amorphous form of InGaZnO4, Zn atom (bonded to 6 O; to 5 O without the defect; 3.24 Å from the defect) at an O vacancy (charge 0; the missing O was bonded to 1 In, 1 Ga and 2 Zn; nearest metals Ga at 1.7 Å, Zn at 1.8 Å, Zn at 2.3 Å, In at 2.4 Å and Zn at 3.2 Å) by HSE06 on r2SCAN geometries (remark: such values missed their lab check; a learned potential made the glass) -> quadrupole coupling C_Q of ⁶⁷Zn -5.3 MHz
amorphous Ga-Zn oxide (Ga:Zn = 1:5), Zn atom (bonded to 3 O and 1 H; to 4 O without the defect; 1.90 Å from the defect) at an O vacancy holding one H (charge +1; as H on metal; the missing O was bonded to 4 Zn; nearest metals Zn at 1.8 Å, Zn at 1.9 Å, Zn at 1.9 Å, Zn at 2.7 Å and Ga at 3.8 Å) by r2SCAN (remark: such values missed their lab check; a learned potential made the glass) -> quadrupole coupling C_Q of ⁶⁷Zn -22.9 MHz, field-gradient asymmetry η 0.86
a-In-Zn-O (cation ratio In:Zn = 1:3), Zn atom (neighbours O at 1.95, 1.97 and 2.03 Å; H at 1.64 Å; nearest metal Zn at 2.82 Å; 1.64 Å from the defect) at an O vacancy holding one H (charge -1; as H on metal; the missing O was bonded to 2 In and 2 Zn; nearest metals Zn at 1.8 Å, In at 2.0 Å, In at 2.3 Å, Zn at 2.4 Å and Zn at 3.3 Å) by HSE06 on r2SCAN geometries (remark: such values missed their lab check; a learned potential made the glass; it may ionize in a larger cell; metals trap two of the electrons, and in HSE06 such forms are almost never as stable as charge +1) -> quadrupole coupling C_Q of ⁶⁷Zn 18.4 MHz, field-gradient asymmetry η 0.65
amorphous In-Ga-Zn oxide (In:Ga:Zn = 3:1:1), Zn atom (bonded to 5 O at 1.92 to 2.17 Å), defect-free, quenched sample 1 by HSE06 on r2SCAN geometries (remark: such values missed their lab check; a learned potential made the glass) -> quadrupole coupling C_Q of ⁶⁷Zn 27.7 MHz
amorphous mixed oxide of indium, gallium and zinc in the atomic proportions 1:3:2, Zn atom (bonded to 3 O and 1 H; to 3 O without the defect; 1.69 Å from the defect) at interstitial H (charge -1; as H on metal; nearest metals Zn at 1.7 Å, Zn at 1.7 Å, Zn at 2.4 Å, Zn at 3.1 Å and In at 3.1 Å) by LAK on r2SCAN geometries (remark: such values missed their lab check; a learned potential made the glass; usually not the lowest form at this charge; the sign means little, as η is near 1) -> quadrupole coupling C_Q of ⁶⁷Zn -15.3 MHz
amorphous mixed oxide of indium, gallium and zinc in the atomic proportions 1:1:4, Zn atom (bonded to 4 O; 3.97 Å from the defect) at an O vacancy holding one H (charge -1; as H on metal; the missing O was bonded to 1 In and 3 Zn; nearest metals Zn at 1.6 Å, Zn at 1.8 Å, In at 2.0 Å, Zn at 2.1 Å and Zn at 3.5 Å) by HSE06 on r2SCAN geometries (remark: such values missed their lab check; a learned potential made the glass; it may ionize in a larger cell; metals trap two of the electrons, and in HSE06 such forms are almost never as stable as charge +1) -> quadrupole coupling C_Q of ⁶⁷Zn 30.1 MHz
amorphous mixed oxide of indium, gallium and zinc in the atomic proportions 4:1:1, Zn atom (with a share of the trapped electrons; neighbours O at 1.97, 1.98 and 2.47 Å; nearest metal In at 2.53 Å; 2.32 Å from the defect) at interstitial H (charge -1; as a hydroxyl; nearest metals Zn at 2.3 Å, In at 2.5 Å, In at 2.6 Å, In at 2.6 Å and In at 2.8 Å) by HSE06 on r2SCAN geometries (remark: such values missed their lab check; a learned potential made the glass; it may ionize in a larger cell; metals trap two of the electrons, and in HSE06 such forms are almost never as stable as charge +1) -> quadrupole coupling C_Q of ⁶⁷Zn 38.3 MHz, field-gradient asymmetry η 0.57
a-In-Zn-O (cation ratio In:Zn = 5:1), Zn atom (bonded to 4 O; to 5 O without the defect; 2.23 Å from the defect) at an O vacancy (charge +2; the missing O was bonded to 4 In and 1 Zn; nearest metals Zn at 2.2 Å, In at 2.5 Å, In at 2.6 Å, In at 2.7 Å and In at 2.8 Å) by LAK on r2SCAN geometries (remark: such values missed their lab check; a learned potential made the glass) -> quadrupole coupling C_Q of ⁶⁷Zn 19.4 MHz
amorphous mixed oxide of indium, gallium and zinc in the atomic proportions 2:1:1, Zn atom (bonded to 5 O; to 4 O without the defect; 3.22 Å from the defect) at an O vacancy (charge 0; the missing O was bonded to 3 In and 1 Ga; nearest metals In at 1.5 Å, In at 1.9 Å, Ga at 2.4 Å, In at 2.8 Å and Zn at 3.2 Å) by HSE06 on r2SCAN geometries (remark: such values missed their lab check; a learned potential made the glass; includes a lasting rearrangement of the glass) -> quadrupole coupling C_Q of ⁶⁷Zn 18.3 MHz
amorphous mixed oxide of indium, gallium and zinc in the atomic proportions 4:2:3, Zn atom (bonded to 4 O; 2.67 Å from the defect) at an O vacancy holding one H (charge +1; as H on metal; the missing O was bonded to 2 In and 1 Ga; nearest metals Ga at 1.7 Å, In at 2.2 Å, In at 2.3 Å, Zn at 2.7 Å and Zn at 3.5 Å) by LAK on r2SCAN geometries (remark: such values missed their lab check; a learned potential made the glass) -> quadrupole coupling C_Q of ⁶⁷Zn 19.8 MHz
amorphous mixed oxide of indium, gallium and zinc in the atomic proportions 3:2:1, Zn atom (bonded to 4 O; 3.24 Å from the defect) at interstitial H (charge +1; as a hydroxyl; nearest metals In at 2.6 Å, Ga at 2.6 Å, In at 2.8 Å, In at 3.1 Å and In at 3.1 Å) by LAK on r2SCAN geometries (remark: such values missed their lab check; a learned potential made the glass; includes a lasting rearrangement of the glass) -> quadrupole coupling C_Q of ⁶⁷Zn 18.4 MHz
amorphous mixed oxide of indium, gallium and zinc in the atomic proportions 3:1:2, Zn atom (bonded to 4 O at 1.93 to 2.02 Å), undefected host, quenched structure no. 4 by r2SCAN with semicore states (remark: such values missed their lab check; a learned potential made the glass) -> quadrupole coupling C_Q of ⁶⁷Zn 17.0 MHz
a-In-Zn-O (cation ratio In:Zn = 1:1), Zn atom (bonded to 4 O; 3.67 Å from the defect) at an O vacancy (charge +2; the missing O was bonded to 4 In; nearest metals In at 2.3 Å, In at 2.3 Å, In at 2.3 Å, In at 2.5 Å and In at 3.3 Å) by r2SCAN (remark: such values missed their lab check; a learned potential made the glass; the structure isn't a minimum in HSE06; includes a lasting rearrangement of the glass; the sign means little, as η is near 1) -> quadrupole coupling C_Q of ⁶⁷Zn 12.1 MHz, field-gradient asymmetry η 0.96
amorphous mixed oxide of indium, gallium and zinc in the atomic proportions 1:3:6, Zn atom (bonded to 4 O; 1.94 Å from the defect) at an O vacancy (charge +2; the missing O was bonded to 1 Ga and 3 Zn; nearest metals Zn at 1.9 Å, Zn at 2.4 Å, Ga at 2.8 Å, Zn at 3.0 Å and Zn at 3.1 Å) by r2SCAN (remark: such values missed their lab check; a learned potential made the glass) -> quadrupole coupling C_Q of ⁶⁷Zn 32.2 MHz, field-gradient asymmetry η 0.52
a-In-Zn-O (cation ratio In:Zn = 1:5), Zn atom (bonded to 4 O; 2.69 Å from the defect) (the higher in coupling of 2 such) at interstitial H (charge -1; as H on metal; nearest metals Zn at 1.6 Å, Zn at 1.7 Å, Zn at 2.7 Å, Zn at 2.7 Å and Zn at 2.8 Å) by HSE06 on r2SCAN geometries (remark: such values missed their lab check; a learned potential made the glass; usually not the lowest form at this charge) -> quadrupole coupling C_Q of ⁶⁷Zn -14.9 MHz
a-Ga-Zn-O (cation ratio Ga:Zn = 1:2), Zn atom (bonded to 4 O; 2.52 Å from the defect) at interstitial H (charge -1; as a hydroxyl; nearest metals Ga at 2.4 Å, Zn at 2.5 Å, Zn at 2.5 Å, Zn at 2.6 Å and Zn at 3.0 Å) by r2SCAN (remark: such values missed their lab check; a learned potential made the glass; it may ionize in a larger cell; metals trap two of the electrons, and in HSE06 such forms are almost never as stable as charge +1) -> quadrupole coupling C_Q of ⁶⁷Zn -14.9 MHz, field-gradient asymmetry η 0.70
a-Ga-Zn-O (cation ratio Ga:Zn = 5:1), Zn atom (bonded to 5 O; 3.85 Å from the defect) at an O vacancy holding one H (charge +1; as H on metal; the missing O was bonded to 3 Ga; nearest metals Ga at 2.0 Å, Ga at 2.4 Å, Ga at 2.5 Å, Ga at 3.1 Å and Zn at 3.5 Å) by r2SCAN (remark: such values missed their lab check; a learned potential made the glass) -> quadrupole coupling C_Q of ⁶⁷Zn -9.7 MHz, field-gradient asymmetry η 0.83
a-Ga-Zn-O (cation ratio Ga:Zn = 1:1), Zn atom (bonded to 4 O; 3.69 Å from the defect) at an O vacancy holding one H (charge +1; as H on metal; the missing O was bonded to 2 Ga and 2 Zn; nearest metals Zn at 1.6 Å, Zn at 1.9 Å, Ga at 3.1 Å, Zn at 3.1 Å and Ga at 3.2 Å) by HSE06 on r2SCAN geometries (remark: such values missed their lab check; a learned potential made the glass; includes a lasting rearrangement of the glass) -> quadrupole coupling C_Q of ⁶⁷Zn -16.6 MHz